According to LAK + defect scattering theory, an additional atom of silver in cobalt disilicide (CoSi2) (Fm-3m) (having replaced one Co by kick-out, that Co pushed off its site) (remark: not checked against measurements; less reliable, as a host atom has left its site) has a dilute-limit defect resistivity per at.% of 16.9 μΩ cm per at.%.